Calculated properties

K3YSb2Te6 in C2/m was studied in r2SCAN+rVV10 shifted to the HSE06 gap, where its n(0) equals 3.19, its high-frequency dielectric constant equals 10.1, its refractive index at a wavelength of 589 nm equals 5.44, its optical birefringence (λ → ∞) equals 0.471, its birefringence at 589 nm equals 2.746 and its direct absorption onset at α = 1 μm⁻¹ equals 2.07 eV.
C5H6FN3O3 in P21/m was studied in r2SCAN+rVV10 shifted to the HSE06 gap, where its n(0) equals 1.69, its high-frequency dielectric constant equals 2.87, its refractive index at a wavelength of 589 nm equals 1.73, its optical birefringence (λ → ∞) equals 0.469, its birefringence at 589 nm equals 0.525 and its Abbe number equals 25.
Within r2SCAN shifted to the HSE06 gap, Cu2ZnGeTe2S2 in C2 is found to have a n(0) of 3.15, a high-frequency dielectric constant of 9.93, a refractive index at a wavelength of 589 nm of 3.33, an optical birefringence (λ → ∞) of 0.254, a birefringence at 589 nm of 0.797 and a direct absorption onset at α = 1 μm⁻¹ of 1.06 eV.
Within r2SCAN shifted to the HSE06 gap, Ba3SrOs2O9 in P-3m1 is found to have a n(0) of 2.37, a high-frequency dielectric constant of 5.64, a refractive index at a wavelength of 589 nm of 2.64, an optical birefringence (λ → ∞) of 0.004, a birefringence at 589 nm of 0.011 and a direct absorption onset at α = 1 μm⁻¹ of 2.75 eV.
Within r2SCAN+rVV10 shifted to the HSE06 gap, Li3TaSeS3 in R3m is found to have a n(0) of 1.95, a high-frequency dielectric constant of 3.81, a refractive index at a wavelength of 589 nm of 2.03, an optical birefringence (λ → ∞) of 0.046, a birefringence at 589 nm of 0.062 and an Abbe number of 16.
Within r2SCAN shifted to the HSE06 gap + SOC, RbLiMgPo2 in I-4m2 is found to have a n(0) of 2.46, a high-frequency dielectric constant of 6.04, a refractive index at a wavelength of 589 nm of 2.74, an optical birefringence (λ → ∞) of 0.021, a birefringence at 589 nm of 0.010 and a direct absorption onset at α = 1 μm⁻¹ of 1.55 eV.
SrGa2(P2O7)2 in P-1 was studied in r2SCAN shifted to the HSE06 gap, where its n(0) equals 1.64, its high-frequency dielectric constant equals 2.70, its refractive index at a wavelength of 589 nm equals 1.66, its optical birefringence (λ → ∞) equals 0.013, its birefringence at 589 nm equals 0.014 and its Abbe number equals 81.
Within r2SCAN+rVV10 shifted to the HSE06 gap, SrCa2SnBr8 in P2/m is found to have a n(0) of 1.91, a high-frequency dielectric constant of 3.64, a refractive index at a wavelength of 589 nm of 1.97, an optical birefringence (λ → ∞) of 0.026, a birefringence at 589 nm of 0.028 and an Abbe number of 19.
Within r2SCAN shifted to the HSE06 gap, BaPu2F8 in P-1 is found to have a n(0) of 1.60, a high-frequency dielectric constant of 2.56, a refractive index at a wavelength of 589 nm of 1.62, an optical birefringence (λ → ∞) of 0.020, a birefringence at 589 nm of 0.032 and an Abbe number of 45.
Within r2SCAN+U shifted to the HSE06 gap, Ac2ScVO6 in P21/c is found to have a n(0) of 2.08, a high-frequency dielectric constant of 4.34, a refractive index at a wavelength of 589 nm of 2.12, an optical birefringence (λ → ∞) of 0.047, a birefringence at 589 nm of 0.053 and an Abbe number of 34.
Ca2ScGaTe5 in Cmc21 was studied in r2SCAN+rVV10 shifted to the HSE06 gap, where its n(0) equals 3.00, its high-frequency dielectric constant equals 8.97, its refractive index at a wavelength of 589 nm equals 3.41, its optical birefringence (λ → ∞) equals 0.173, its birefringence at 589 nm equals 0.131 and its direct absorption onset at α = 1 μm⁻¹ equals 1.41 eV.
sodium scandium tetrafluoride in P31 was studied in r2SCAN shifted to the HSE06 gap, where its n(0) equals 1.46, its high-frequency dielectric constant equals 2.14, its refractive index at a wavelength of 589 nm equals 1.47, its optical birefringence (λ → ∞) equals 0.021, its birefringence at 589 nm equals 0.022 and its Abbe number equals 82. In experiments on NaScF4 (hexagonal), the refractive index is 1.431 (at 589 nm, in the basal plane).
Within r2SCAN shifted to the HSE06 gap, RuPS in P21/c is found to have a n(0) of 3.87, a high-frequency dielectric constant of 15.0, a refractive index at a wavelength of 589 nm of 4.64, an optical birefringence (λ → ∞) of 0.097, a birefringence at 589 nm of 0.826 and a direct absorption onset at α = 1 μm⁻¹ of 1.82 eV.
Bi(SeO3)Cl in P212121 was studied in r2SCAN shifted to the HSE06 gap + SOC, where its n(0) equals 2.07, its high-frequency dielectric constant equals 4.29, its refractive index at a wavelength of 589 nm equals 2.14, its optical birefringence (λ → ∞) equals 0.110, its birefringence at 589 nm equals 0.123 and its Abbe number equals 20.
Within r2SCAN shifted to the HSE06 gap, Th3P4 in I-43d is found to have a n(0) of 4.22, a high-frequency dielectric constant of 17.8, a refractive index at a wavelength of 589 nm of 3.92, a direct absorption onset at α = 1 μm⁻¹ of 0.90 eV, a calculated E_onset − E_g of 0.22 eV and a direct absorption onset at α = 10 μm⁻¹ of 1.32 eV.
Rb4CdF6 in R-3c was studied in r2SCAN shifted to the HSE06 gap, where its n(0) equals 1.46, its high-frequency dielectric constant equals 2.13, its refractive index at a wavelength of 589 nm equals 1.47, its optical birefringence (λ → ∞) equals 0.004, its birefringence at 589 nm equals 0.005 and its Abbe number equals 86.
Na5SrCl7 in Cmcm was studied in r2SCAN shifted to the HSE06 gap, where its n(0) equals 1.62, its high-frequency dielectric constant equals 2.62, its refractive index at a wavelength of 589 nm equals 1.64, its optical birefringence (λ → ∞) equals 0.012, its birefringence at 589 nm equals 0.013 and its Abbe number equals 48.
K3Tb2ErO6 in C2/m was studied in r2SCAN shifted to the HSE06 gap, where its n(0) equals 1.81, its high-frequency dielectric constant equals 3.26, its refractive index at a wavelength of 589 nm equals 1.83, its optical birefringence (λ → ∞) equals 0.073, its birefringence at 589 nm equals 0.078 and its Abbe number equals 42.
W3Te2Se4 in P3m1 was studied in r2SCAN+rVV10 shifted to the HSE06 gap, where its n(0) equals 3.55, its high-frequency dielectric constant equals 12.6, its refractive index at a wavelength of 589 nm equals 4.17, its optical birefringence (λ → ∞) equals 0.769, its birefringence at 589 nm equals 1.143 and its direct absorption onset at α = 1 μm⁻¹ equals 1.64 eV.
FrPaF6 in R-3 was studied in r2SCAN shifted to the HSE06 gap, where its n(0) equals 1.52, its high-frequency dielectric constant equals 2.31, its refractive index at a wavelength of 589 nm equals 1.53, its optical birefringence (λ → ∞) equals 0.020, its birefringence at 589 nm equals 0.020 and its Abbe number equals 72.
C14H11N2NdO11 in P-1 was studied in r2SCAN+rVV10 shifted to the HSE06 gap, where its n(0) equals 1.80, its high-frequency dielectric constant equals 3.25, its refractive index at a wavelength of 589 nm equals 1.86, its optical birefringence (λ → ∞) equals 0.403, its birefringence at 589 nm equals 0.465 and its Abbe number equals 17.
Within r2SCAN+rVV10 shifted to the HSE06 gap, SrInP in P3m1 is found to have a n(0) of 3.30, a high-frequency dielectric constant of 10.9, a refractive index at a wavelength of 589 nm of 4.24, an optical birefringence (λ → ∞) of 0.012, a birefringence at 589 nm of 0.057 and a direct absorption onset at α = 1 μm⁻¹ of 1.20 eV.
spinel LiCrGeO4 in Imma was studied in r2SCAN+U shifted to the HSE06 gap, where its n(0) equals 1.91, its high-frequency dielectric constant equals 3.64, its refractive index at a wavelength of 589 nm equals 1.94, its optical birefringence (λ → ∞) equals 0.030, its birefringence at 589 nm equals 0.035 and its Abbe number equals 42.
Within r2SCAN+U shifted to the HSE06 gap, CsFeCr2O8 in P-3 is found to have a n(0) of 2.05, a high-frequency dielectric constant of 4.22, a refractive index at a wavelength of 589 nm of 2.17, an optical birefringence (λ → ∞) of 0.009, a birefringence at 589 nm of 0.024 and an Abbe number of 12.
Within r2SCAN shifted to the HSE06 gap, NdCrS3 in Pnma is found to have a n(0) of 3.06, a high-frequency dielectric constant of 9.38, a refractive index at a wavelength of 589 nm of 3.73, an optical birefringence (λ → ∞) of 0.198, a birefringence at 589 nm of 0.456 and a direct absorption onset at α = 1 μm⁻¹ of 1.70 eV.
Within r2SCAN+rVV10 shifted to the HSE06 gap, Cs4KH3F2 in Immm is found to have a n(0) of 1.65, a high-frequency dielectric constant of 2.71, a refractive index at a wavelength of 589 nm of 1.68, an optical birefringence (λ → ∞) of 0.007, a birefringence at 589 nm of 0.007 and an Abbe number of 23.
Within r2SCAN+rVV10 shifted to the HSE06 gap, Cs2RbAsCl6 in Fm-3m is found to have a n(0) of 1.81, a high-frequency dielectric constant of 3.27, a refractive index at a wavelength of 589 nm of 1.86, an Abbe number of 20, a direct absorption onset at α = 1 μm⁻¹ of 4.28 eV and a calculated E_onset − E_g of 0.00 eV.
AgPdF4 in C2/c was studied in r2SCAN shifted to the HSE06 gap, where its n(0) equals 2.14, its high-frequency dielectric constant equals 4.57, its refractive index at a wavelength of 589 nm equals 2.88, its optical birefringence (λ → ∞) equals 0.210, its birefringence at 589 nm equals 0.651 and its direct absorption onset at α = 1 μm⁻¹ equals 2.12 eV.
Within r2SCAN shifted to the HSE06 gap, Ba5H(BO3)3 in C2221 is found to have a n(0) of 1.75, a high-frequency dielectric constant of 3.07, a refractive index at a wavelength of 589 nm of 1.78, an optical birefringence (λ → ∞) of 0.013, a birefringence at 589 nm of 0.013 and an Abbe number of 44.
TlCuF3 in I4/mcm was studied in r2SCAN shifted to the HSE06 gap, where its n(0) equals 1.87, its high-frequency dielectric constant equals 3.50, its refractive index at a wavelength of 589 nm equals 1.94, its optical birefringence (λ → ∞) equals 0.062, its birefringence at 589 nm equals 0.066 and its Abbe number equals 16.
Bi2CuFeO6 in R3 was studied in r2SCAN+U shifted to the HSE06 gap, where its n(0) equals 3.01, its high-frequency dielectric constant equals 9.07, its refractive index at a wavelength of 589 nm equals 3.27, its optical birefringence (λ → ∞) equals 0.101, its birefringence at 589 nm equals 0.040 and its direct absorption onset at α = 1 μm⁻¹ equals 1.72 eV.
BaCa6O(PO4)4 in R-3m was studied in r2SCAN shifted to the HSE06 gap, where its n(0) equals 1.68, its high-frequency dielectric constant equals 2.83, its refractive index at a wavelength of 589 nm equals 1.70, its optical birefringence (λ → ∞) equals 0.005, its birefringence at 589 nm equals 0.005 and its Abbe number equals 67.